Simulation summary

We ran RPBE on intergranular diffusion of Co along the Σ5 (210)[001] symmetrical tilt boundary in fcc Ir (remark: the same calculation in r2SCAN missed its lab check) and found that its ΔE_sub of Co relative to the most stable Co state there is 0.00 eV, its relative stability of the Co_Ir–V_Ir pair (energy above the most stable Co state there) is 1.19 eV and its ΔE_int for Co (interstitial or interstitialcy, relative to the most stable Co state there) is 0.59 eV. When Co diffusion along the [1-210] symmetric tilt boundary with a (10-11) boundary plane in hcp Ru is calculated with r2SCAN (remark: this method missed its lab check), the ΔE_sub of Co relative to the most stable Co state there is 0.00 eV, the relative stability of the Co_Ru–V_Ru pair (energy above the most stable Co state there) is 2.01 eV and the ΔE_int for Co (interstitial or interstitialcy, relative to the most stable Co state there) is 4.00 eV. We ran PBEsol on intergranular diffusion of Co along the Σ5 (210)[001] symmetrical tilt boundary in fcc Rh (remark: the same calculation in r2SCAN missed its lab check) and found that its ΔE_sub of Co relative to the most stable Co state there is 0.00 eV, its relative stability of the Co_Rh–V_Rh pair (energy above the most stable Co state there) is 1.24 eV and its ΔE_int for Co (interstitial or interstitialcy, relative to the most stable Co state there) is 0.32 eV.